First-principles data

AgMgPd (Cm) was studied in DFT-r2SCAN, where its ε′(633 nm) equals -9.2 and its Im(ε) at 633 nm equals 9.8.
Within r2SCAN+U, Mn3O8Sn (R-3m) is found to have a V/N of 11.9 A^3/atom.